Simulation summary

Q: What does HSE06 on r2SCAN geometries give for R3m InGaZnO4 with 6.25% of the O atoms replaced by Se (3.1×10²¹ cm⁻³) (crystal with Ga and Zn in separate layers, periodic array of neutral dopants, site beside 1 Ga and 3 Zn, at the undoped r2SCAN lattice, site symmetry 3m, no spin-orbit coupling) (remark: not checked against measurements; another form is close in energy, and other methods may prefer it; the valence band edge is ill-defined)?
A: The calculated mean energy of the lowest Se p level in the gap (above the valence band edge) is 0.340 eV, the calculated bottom of the lowest Se p level in the gap (above the valence band edge) is 0.060 eV, the calculated top of the lowest Se p level in the gap (above the valence band edge) is 0.54 eV, the filling of the lowest Se p level in the gap is 100 % and the share on Se of the lowest Se p level in the gap is 34 %.